compound; space group; theory; ρλ along the worst axis [×10⁻¹⁶ Ω m²]
Co3RhSb4; P2/m; r2SCAN; 20.2